MgRuCoSi (space group F-43m), neutral Co-on-Ru antisite, 32-atom cell by DFT-PBEsol → electronic density of states near the Fermi level (within about 0.4 eV) 0.630 states/eV per atom
Sc6AsS5 (space group C2/m), Ti substituting for Sc (site 2 of 2), 16.7% Ti by DFT (LDA) → electronic density of states near the Fermi level (within about 0.4 eV) 0.470 states/eV per atom
orthorhombic MgRh₃B (space group Amm2), neutral B self-interstitial, cell size N_atoms = 30 by optB86b-vdW → electronic density of states near the Fermi level (within about 0.4 eV) 0.599 states/eV per atom
Hf5ZrFe8In2 (space group C2/m) by DFT-r2SCAN → electronic density of states near the Fermi level (within about 0.4 eV) 0.875 states/eV per atom, energy relative to the composition-weighted average of Hf₃Fe₄In and Zr₃Fe₄In in their R3̄m forms 5.725 meV atom⁻¹
monoclinic Sn₂Ge₃ (space group C2/m) by DFT-r2SCAN (remark: doubtful: the average over energy may be far from the value at the Fermi level itself, and can even change the other way) → electronic density of states near the Fermi level (within about 0.4 eV) 0.078 states/eV per atom
MgCu2-type YbFe₂ by MVS (remark: 4f moments left out) → electronic density of states near the Fermi level (within about 0.4 eV) 1.065 states/eV per atom, electron spin polarization in an energy window around E_F -68.56 %, maximum local spin moment 2.470 μ_B
Zr2Mo3Si4 (space group P21/c) by DFT-r2SCAN → electronic density of states near the Fermi level (within about 0.4 eV) 0.546 states/eV per atom
ZrMo2SiC4 (space group P3m1), In substituting for Zr, 1 in 4 by r2SCAN+SOC → electronic density of states near the Fermi level (within about 0.4 eV) 0.381 states/eV per atom
beta-cobalt aluminide, Au replacing Al, substitution level 1/16 by MS-PBEl → electronic density of states near the Fermi level (within about 0.4 eV) 0.396 states/eV per atom
tetragonal Pt₆AuSn (space group P4/mmm), neutral Pt vacancy (next to 2 Au, 8 Pt and 2 Sn), cell size N_atoms = 32 by DFT-r2SCAN → electronic density of states near the Fermi level (within about 0.4 eV) 0.811 states/eV per atom
monoclinic Sr₆ZnIn (space group C2/m) by HSE12s (remark: doubtful: the average over energy may be far from the value at the Fermi level itself, and can even change the other way) → electronic density of states near the Fermi level (within about 0.4 eV) 0.785 states/eV per atom
rhombohedral CoSi (cobalt monosilicide) (space group R3̄m) by DFT (LDA) → electronic density of states near the Fermi level (within about 0.4 eV) 0.815 states/eV per atom, electron spin polarization in an energy window around E_F -15.35 %, maximum local spin moment 0.302 μ_B
hexagonal In₂Bi₃Sb (space group P6̄m2) by DFT-PBEsol → electronic density of states near the Fermi level (within about 0.4 eV) 0.539 states/eV per atom
tetragonal SrCaBi₆ (space group P4/mmm), Ba replacing Sr, substitution level 1/4 by DFT-r2SCAN (remark: doubtful) → electronic density of states near the Fermi level (within about 0.4 eV) 0.534 states/eV per atom
hexagonal Zr₃Ti₂Ir₃ (space group P6₃/mcm), Fe replacing Ir, Fe doping level: 8.33% by DFT (LDA) → electronic density of states near the Fermi level (within about 0.4 eV) 1.011 states/eV per atom
tetragonal Nb₃Au₂ (space group I4/mmm), Pt replacing Au, substitution level 1/10 by DFT-HSE06 → electronic density of states near the Fermi level (within about 0.4 eV) 0.516 states/eV per atom
orthorhombic NbPd₂ (space group Immm) by optB88-vdW → electronic density of states near the Fermi level (within about 0.4 eV) 0.643 states/eV per atom
monoclinic Hf₂Zr₄TiN₇ (space group Cm) by DFT-r2SCAN → electronic density of states near the Fermi level (within about 0.4 eV) 0.334 states/eV per atom
monoclinic NbW₅Mo₂ (space group C2/m), neutral Nb antisite on the W site (next to 2 Nb and 6 W), cell size N_atoms = 24 by DFT-r2SCAN → electronic density of states near the Fermi level (within about 0.4 eV) 0.427 states/eV per atom
AlB2-type niobium diboride (space group P6/mmm), S replacing B, substitution level 1/16 by rVV10 → electronic density of states near the Fermi level (within about 0.4 eV) 0.418 states/eV per atom
Rh3CuAl2 (space group P4/mmm) by DFT-r2SCAN → electronic density of states near the Fermi level (within about 0.4 eV) 0.541 states/eV per atom
orthorhombic Y₄As₃Sb (space group Cmmm), Te replacing Sb, substitution level 1/4 by DFT-PBEsol → electronic density of states near the Fermi level (within about 0.4 eV) 0.150 states/eV per atom
hexagonal MgCu₆Zn₆ (space group P6/mmm), neutral Mg antisite on the Zn site (15-fold site), cell size N_atoms = 39 by vdW-DF3-opt1 → electronic density of states near the Fermi level (within about 0.4 eV) 0.281 states/eV per atom
tetragonal Co₂CuSi₂ (space group P4/mbm), As replacing Si, substitution level 1/12 by DFT-HSE06 → electronic density of states near the Fermi level (within about 0.4 eV) 0.207 states/eV per atom
L12 Fe₃Ga, Ru replacing Fe, substitution level 1/24 by DFT-r2SCAN → electronic density of states near the Fermi level (within about 0.4 eV) 0.449 states/eV per atom, electron spin polarization in an energy window around E_F -47.44 %, total magnetic moment per cell 57.88 μ_B, maximum local spin moment 2.673 μ_B
tetragonal Nb₈Pd (space group I4/mmm), neutral Nb vacancy (8-fold site), cell size N_atoms = 27 by DFT-HSE06 → electronic density of states near the Fermi level (within about 0.4 eV) 0.783 states/eV per atom
orthorhombic CaLaAgSi₃ (space group Fmmm), Zn replacing Si (site 1 of 2), substitution level 1/12 by DFT-HSE06 → electronic density of states near the Fermi level (within about 0.4 eV) 0.290 states/eV per atom
Zr6RuIn (space group R-3), neutral Ru vacancy, 32-atom cell by DFT-PBEsol → electronic density of states near the Fermi level (within about 0.4 eV) 1.057 states/eV per atom
PbFCl-type europium oxychloride by DFT-PBEsol → electronic density of states near the Fermi level (within about 0.4 eV) 1.782 states/eV per atom, electron spin polarization in an energy window around E_F 99.99 %, maximum local spin moment 6.093 μ_B
cubic WAl₁₂ (space group Im3̄), Hg replacing Al, substitution level 1/24 by DFT-r2SCAN → electronic density of states near the Fermi level (within about 0.4 eV) 0.356 states/eV per atom
CaMgAu2 (space group P4/mmm), neutral Mg-on-Ca antisite, 32-atom cell by r2SCAN+SOC → electronic density of states near the Fermi level (within about 0.4 eV) 0.362 states/eV per atom
tetragonal Sr₂Mg₅Si₃ (space group P4mm), neutral Si antisite on the Mg site (8-fold site), cell size N_atoms = 30 by optB88-vdW → electronic density of states near the Fermi level (within about 0.4 eV) 0.219 states/eV per atom